Calculated properties

* Ru(tmm)(CO)2* dissociation to Ru(CO)2* + tmm* on the (10-11) facet of ruthenium, tmm: trimethylenemethane: rev-vdW-DF2 r(Ru···C) of the scissile bond in the transition structure 3.15 Å, transition-state imaginary-mode wavenumber with immobile slab atoms, sign dropped 112 1/cm, transition-state net Bader charge of the adsorbate -0.69 e, zero-point vibrational energy correction to the forward reaction barrier -0.03 eV
* diamond cubic Si (space group Fd-3m), Sb on Si's site, charge +1, no free-carrier scattering, 1e20 defects/cm³: HSE06 (partly with r2SCAN force constants) + T-matrix and Boltzmann transport (remark: the same calculation in r2SCAN missed its lab check on dopants that give free carriers) mean phonon-defect scattering rate at 1 THz (force-constant perturbation only) 0.0027 ns⁻¹, mean phonon-defect scattering rate at 1.5 THz (force-constant perturbation only) 0.017 ns⁻¹, mean phonon-defect scattering rate at 2 THz (force-constant perturbation only) 0.069 ns⁻¹, mean phonon-defect scattering rate at 3 THz (force-constant perturbation only) 0.92 ns⁻¹, mean phonon-defect scattering rate at 4 THz (force-constant perturbation only) 10 ns⁻¹, mean phonon-defect scattering rate at 6 THz (force-constant perturbation only) 9.1 ns⁻¹
* vacancy-compensated Gd-doped Pca2₁ Hf0.5Zr0.5O2, Gd on 6.25% of cation sites and vacancies on 1.56% of O sites, zero stress, single Hf15Zr15Gd2O63 SQS cell, homogeneous polarization switching with polar and spacer layers interchanged: DFT (LDA) (remark: the same calculation in r2SCAN+rVV10 missed its lab check; real films switch at far lower fields) intrinsic coercive field from the maximum slope of the switching path, forward 9.7 MV/cm, ideal coercive field from the steepest point of the switching energy profile, backward 7.0 MV/cm
* a-Y2O3, reaction Y-O + HF → Y-F + H-O of one molecule with one Y-O bond, one bond selected for low product energy, r = 2.18 Å, CN(attacked Y) = 6 O, CN(leaving O) = 3 Y, angles to the bond at the leaving atom 98° and 110°: PBE0-D3(BJ) on r2SCAN+rVV10 geometries (remark: the same calculation in r2SCAN+rVV10 missed its lab check on reaction energies; a learned potential made the glass; other bonds change too; the search is unsure in glasses with a metal; the molecule falls apart with no barrier; the attacked bond doesn't fully break) ΔE_rxn (vs. free molecule + empty glass, negative = favourable) -2.42 eV
* bond scission in a free Ti(NH2)4 molecule to form Ti(NH2)3 and NH2: r2SCAN-D4//ωB97X-D3(BJ) (remark: not checked against measurements) dissociation energy at 0 K 3.65 eV
* α-quartz SiO2, complex of a F dopant on an O site and the H interstitial (F_O–H_i), charge-state-specific ground-state geometry: hybrid DFT (HSE06) (remark: the pair may not be bound; not checked against measurements) formation energy change ΔE_form at the VBM for defect charge -2 and a -1.5% hydrostatic change in cell volume 55 meV, formation energy change ΔE_form at the VBM for defect charge -2 and a +1.5% hydrostatic change in cell volume -58 meV, E_form(ε_biax = -2%) − E_form(ε_biax = 0), (001) plane, q = -2, E_F = E_V 139 meV, E_form(ε_biax = +2%) − E_form(ε_biax = 0), (001) plane, q = -2, E_F = E_V -142 meV, formation energy at -1% strain under [100] uniaxial stress relative to the unstrained crystal, charge state -2, energetically most favourable orientation, Fermi level at the valence band maximum 29 meV, formation energy at +1% strain under [100] uniaxial stress relative to the unstrained crystal, charge state -2, energetically most favourable orientation, Fermi level at the valence band maximum -61 meV
* AlN (space group #186), ordered alloy with As on 1 of 8 N sites, hexagonal wurtzite, P3m1-symmetric Al8N7As cell with no net charge, stretched along [0001], free of lateral and shear stress: DFT (r2SCAN) tensile Cauchy stress σ at a strain of 11.2% 27.8 GPa, tensile Cauchy stress σ at a strain of 11.9% 27.6 GPa
* LaSi2 (space group #141): RPBE (remark: not checked against measurements) Schottky formation energy per f.u. (isolated vacancies) 2.16 eV, formation energy of a well-separated antisite pair 6.81 eV, lanthanum vacancy-interstitial pair formation energy, defects far apart 8.09 eV, silicon vacancy-interstitial pair formation energy, defects far apart 3.00 eV
* polar orthorhombic (Pca21) ZrO2 with Si on 6.25% of the cation sites, clamped to the polar phase's (001) plane at +3% biaxial strain, in its own lowest orientation, one quasi-random Zr30Si2O64 cell: r2SCAN+rVV10 (remark: the best-oriented polar phase is strongly distorted) average Bader charge of Si 3.30 e, average Bader charge of Zr 2.69 e, average Bader charge of O -1.36 e
* Σ59 (553)[1-10] symmetric tilt grain boundary in rock-salt MgO: DFT (r2SCAN) shortest distance between two magnesium atoms 2.61 Å, minimum Mg–O interatomic distance 1.91 Å, shortest distance between two oxygen atoms 2.65 Å
* aqueous cleavage of the Si-O bond of Si(OH)3-OB(OH)3⁻ (a cluster model of borosilicate glass) by water, associative pathway in pure water, 3 extra explicit H2O: PBE0-D3(BJ)/SMD//B3LYP-D4 (remark: this method missed its lab check) ΔG(separated reactants → reactant complex) at 25 °C -7.8 kJ mol⁻¹, G(first intermediate, adduct) − G(separated reactants) at 25 °C 69.3 kJ mol⁻¹, G(TS2, 2 H transfers) − G(separated reactants) at 25 °C 94.4 kJ mol⁻¹, G(INT2, adduct) − G(separated reactants) at 25 °C 48.9 kJ mol⁻¹, Gibbs free energy of TS3 (Si-O bond cleavage) relative to the separated reactants at 25 °C 52.1 kJ mol⁻¹, ΔG(separated reactants → product complex) at 25 °C -1.4 kJ mol⁻¹
* clean (111) surface of copper, methanethiol adsorbed, surface cell area 0.88 nm², p = 10 Pa: transition-state theory on r2SCAN+rVV10 log10 of the equilibrium fractional coverage by the intact molecule at 250 °C, ignoring reactions -4.1